formula, symmetry, system, functional, dNN(Ru–As) at q = -2 [Å], ruthenium displacement from the lattice site in the -2 charge state [Å]
InAl3As4, P-43m, "Ru on In's site, an ordered alloy", DD-RSH-CAM, 2.48, 0.00